DFT results

HSE06 on r2SCAN geometries run on silicon carbide (space group P63mc, hexagonal), S_Si at a single Shockley stacking fault (1SSF) of type (4,2) on (0001), 6H polytype, Zhdanov notation read towards the Si face, charge state 0 (remark: not checked against measurements; a lower structure may be missing) finished: segregation energy (on the site nearest the fault plane, negative if bound) = -0.043 eV
PBEsol on r2SCAN geometries run on Cu (space group Fm-3m), Be on Cu's site at the intrinsic stacking fault on (111) (remark: not checked against measurements) finished: segregation energy (on the site nearest the fault plane, negative if bound) = -0.034 eV
RPBE on r2SCAN geometries run on ruthenium (space group P63/mmc, hexagonal), Sn substituting for Ru at the unstable stacking fault for 1/3[1-100] slip on (0001) (remark: not checked against measurements; the reference site may not be converged) finished: segregation energy (on the site nearest the fault plane, negative if bound) = -0.764 eV
PBEsol on r2SCAN geometries run on indium arsenide (space group F-43m, cubic), As vacancy at an APB lying on the (110) plane, translated along the interface relative to the ideal geometry, total charge +1 (remark: not checked against measurements; the reference site may not be converged) finished: segregation energy (on the site nearest the fault plane, negative if bound) = -0.587 eV
BEEF-vdW on rescaled rev-vdW-DF2 geometries run on Si in place of one Al atom in the top plane of the Al-terminated NiAl(100) surface (remark: the same calculation in rev-vdW-DF2 missed its lab check on pure metals) finished: segregation energy (from the like site 5.7 Å deep, negative if this site is favored) = -0.10 eV
HSE06 on r2SCAN geometries run on aluminum arsenide (space group F-43m, cubic), Fe substituting for Al at the (110) antiphase boundary, translated along the interface relative to the ideal geometry, total charge 0 (remark: not checked against measurements) finished: segregation energy (on the site nearest the fault plane, negative if bound) = -0.309 eV
r2SCAN+rVV10 on rescaled rev-vdW-DF2 geometries run on I in place of one N atom in the top plane of the TiN(100) surface, structural relaxation displaces iodine from the site (remark: the same calculation in rev-vdW-DF2 missed its lab check on pure metals; run without spin, though it may be magnetic; reference state: run without spin, though it may be magnetic) finished: segregation energy (from the like site 4.3 Å deep, negative if this site is favored) = -11.56 eV
HSE06 on r2SCAN geometries (VASP) run on gallium arsenide (space group F-43m, cubic), Mg_Ga at the (111) extrinsic stacking fault, net charge -1 e (remark: not checked against measurements; uncertain by about 0.005 eV from the potential step across the fault) finished: segregation energy (on the site nearest the fault plane, negative if bound, from the side of the polar fault on which the guest's energy is lower) = -0.013 eV, segregation energy (on the lowest site near the fault, negative if bound, from the side of the polar fault on which the guest's energy is lower) = -0.024 eV
BEEF-vdW on rescaled rev-vdW-DF2 geometries run on In in place of one Si atom 3.1 Å below the Ni-terminated δ-Ni2Si(100) surface, axes b < a < c (remark: the same calculation in rev-vdW-DF2 missed its lab check on pure metals) finished: segregation energy (from the like site 3.5 Å deep, negative if this site is favored) = 0.05 eV
PBEsol on r2SCAN geometries run on ruthenium aluminide (space group Pm-3m, cubic), Fe substituting for Ru at the (112) antiphase boundary, 1/2[11-1] shift, after a sideways translation away from the ideal geometry (remark: not checked against measurements; this method finds another magnetic state) finished: segregation energy (on the site nearest the fault plane, negative if bound) = -0.359 eV
r2SCAN run on zirconium (space group P63/mmc, hexagonal), beryllium on a zirconium site at an I2-type (0001) stacking fault (remark: not checked against measurements) finished: segregation energy (on the site nearest the fault plane, negative if bound) = -0.114 eV, segregation energy (on the lowest site near the fault, negative if bound) = -0.133 eV
RPBE on r2SCAN geometries run on tantalum (space group Im-3m, cubic), Mn substituting for Ta at the unstable stacking fault for 1/2[1-11] slip on (110) (remark: not checked against measurements; this method finds another magnetic state) finished: segregation energy (on the site nearest the fault plane, negative if bound) = -0.024 eV
RPBE on rescaled rev-vdW-DF2 geometries run on CoAl(110) slab with one Pt atom substituted at the Al site 2.1 Å below its Al/Co-terminated surface (remark: the same calculation in rev-vdW-DF2 missed its lab check on pure metals; reference state: run without spin, though it may be magnetic) finished: segregation energy (from the like site 4.1 Å deep, negative if this site is favored) = -0.18 eV
RPBE on r2SCAN geometries run on titanium disilicide (space group Fddd, orthorhombic), substitutional Pd on the Ti site at a stacking fault on the (001) plane, R = 1/4[110], b < a < c setting (remark: not checked against measurements) finished: segregation energy (on the site nearest the fault plane, negative if bound) = -0.207 eV
HSE06 on r2SCAN geometries (VASP) run on silicon (space group Fd-3m, cubic), Bi substituting for Si at an intrinsic stacking fault (ISF) on (111), net charge +1 e (remark: not checked against measurements) finished: segregation energy (on the site nearest the fault plane, negative if bound) = -0.055 eV
r2SCAN run on rhodium (space group Fm-3m, cubic), He interstitial at the (111) intrinsic stacking fault (remark: not checked against measurements) finished: segregation energy (on the lowest site in the fault, negative if bound) = -0.212 eV
HSE06 on r2SCAN geometries (VASP) run on aluminum phosphide (space group F-43m, cubic), In substituting for Al at an intrinsic stacking fault (ISF) on (111), net charge 0 e (remark: not checked against measurements) finished: segregation energy (on the site nearest the fault plane, negative if bound) = -0.013 eV, segregation energy (on the lowest site near the fault, negative if bound) = -0.017 eV
HSE06 on r2SCAN geometries run on aluminum nitride (space group P63mc, hexagonal), magnesium on an aluminum site at an I2-type (0001) stacking fault, net charge -1 e (remark: not checked against measurements) finished: segregation energy (on the site nearest the fault plane, negative if bound, from the side of the polar fault on which the guest's energy is lower) = 0.281 eV, segregation energy (on the lowest site near the fault, negative if bound, from the side of the polar fault on which the guest's energy is lower) = 0.083 eV